r2SCAN gives O_N in an amorphous-Ta$_2$O$_5$ stack between TiN(001) electrodes carrying 5.2×10¹⁴ additional O per cm² (in the interfacial atomic layer of the electrode at interface 1, 5 Ti nearest neighbours, areal density 8.6×10¹³ cm⁻²) (remark: one site in one model) a length of the O atom's shortest bond, to Ti of 2.03 Å and a Bader charge of the O atom of -1.36 e.